{"formula": "amorphous SiO2 with a surface OH density of 4.1 nm⁻²", "case": "band of the antisymmetric C-H stretch of CH3 bonded to C (2 modes per cell) at the reacting site before the step O-H* + O-Si(nPr)Cl2* → (O)2Si(nPr)Cl* + HCl (earlier: Si(nPr)Cl3 binds at O-H and loses Cl as HCl), 1.5 nm² per periodic cell", "xc": "rev-vdW-DF2", "remark": "one small patch, and a learned potential made the glass", "average length of the stretching bonds [Å]": 1.102}